Compound	Symmetry	Case	Theory	Result
Cu2ZrGa	P63/mmc	-	DFT-r2SCAN	B_0 141 GPa
monoclinic K2Te3Th	C2/m	-	DFT-HSE06	calculated energy gap 2.7 eV
ZnIn2SnP4	I-42m	-	DD-r2SCANH with spin-orbit coupling	smallest vertical gap relative to the band gap E_g, both from DD-r2SCANH 0.00 eV
ilmenite-type magnesium metastannate	-	-	DFT-HSE06	phonon thermal conductivity in the direction of highest conductivity at 300 K from HSE06 Boltzmann transport calculations 13.24 W/(m·K)
Mn4O7	P-1	-	HSE06, on the structure from r2SCAN	high-frequency dielectric constant ε_∞ 6.47
monoclinic Ga2MgN4Sn	Pc	-	DFT-r2SCAN	calculated smallest valence-to-conduction band separation at the same k-point 1.78 eV
tetragonal ordered ZnSe0.5S0.5	P-4m2	-	a model fitted to full electron-phonon transport (PBEsol, on bands fitted to HSE06's)	highest direction-averaged electron power factor (PF), modelled by a fit to full matrix elements 4.5 μW/(cm K²)
orthorhombic Ho2Mg	Cmcm	(001) slab	r2SCAN+rVV10	vacuum work function 3.6 eV